DFT results

| Formula | Symmetry | Method | Elastic shear modulus [GPa] | E [GPa] |
|---|---|---|---|---|
| Fe3Sn | P63/mmc | GGA-PBEsol | 64 | 166 |